Calculations on Ga on Si's site near the interface of Si3N4 on the polar faces of GaN (4.0 Å into the amorphous Si3N4 from interface 1, the Ga face, (0001), of GaN against Si3N4, at a site bonded to 4 N) with HSE06 hybrid DFT (remark: one site in one model; its rebonding leaves an atom further out short of a bond; involves a charge at which the stack's own anions bond to each other; this method missed its lab check) yield a (+1/-1) charge transition level above the VBM of GaN of 1.03 eV, an energy from the +1/-1 defect transition level up to the GaN CBM of 2.18 eV, a (+1/-1) charge transition level above the VBM of amorphous Si3N4 of 0.61 eV and a trap depth below the conduction band of amorphous Si3N4, +1/-1 transition of 3.83 eV. Calculations on the N_O substitutional defect near the Al2O3/GaN(0001) interface (4.7 Å inside the a-Al2O3 layer, measured from interface 1 with the Ga-face (0001) of GaN, site bonded to 3 Al atoms) with TASK (remark: one site in one model; one charge is only metastable; the glass itself may hold the carrier; the same calculation in HSE06 missed its lab check) yield a (+1/0) charge transition level above the VBM of GaN of -0.41 eV. With HISS, we obtain for V_N near the interface of coherently strained Al0.5Ga0.5N on GaN(0001) (0.9 Å into GaN from interface 2, N-polarity (000-1) face of GaN touching Al0.5Ga0.5N, 1 bonds to Al and 3 to Ga) (remark: one site in one model; a metastable level in HSE06; the same calculation in HSE06 missed its lab check) a (+3/+2) charge transition level above the VBM of GaN of 1.04 eV and a (+2/+1) charge transition level above the VBM of GaN of 0.87 eV. Calculations on H_i near the HfO2/GaN(0001) interface (N-face (000-1) GaN/HfO2 interface 2, 5.1 Å on the GaN side, bonded to 1 N in charge state +1, to 3 Ga in charge state -1) with r2SCAN meta-GGA (remark: one site in one model; a metastable level in HSE06; the same calculation in HSE06 missed its lab check) yield a (0/-1) charge transition level above the VBM of GaN of 1.29 eV. Calculations on Ge substituting for the Ga of a Ga dangling bond with three N back-bonds near the interface of SiO2 on the polar faces of GaN (in the GaN, 0.6 Å away from interface 1 with SiO2, gallium face (0001)) with TASK (remark: one site in one model; the same calculation in HSE06 missed its lab check) yield a (+1/0) charge transition level above the VBM of GaN of 1.26 eV.